formula & case & theory & remark & transition level above valence band of 4H-SiC (+1/0) [eV] & transition level below conduction band of 4H-SiC (+1/0) [eV] & transition level above valence band of amorphous SiO2 (+1/0) [eV] & transition level below conduction band of amorphous SiO2 (+1/0) [eV] \\
\hline
N_O near the interface of SiO$_2$ with the polar (0001) and (000-1) faces of 4H-SiC & 0.9 Å into a-SiO$_2$ from interface 1 (a-SiO$_2$ on Si-face (0001) 4H-SiC), 2 Si neighbors & HSE & one site in one model; one charge is only metastable; its rebonding leaves an atom further out short of a bond; this method missed its lab check & -0.04 & 3.17 & 2.18 & 5.29 \\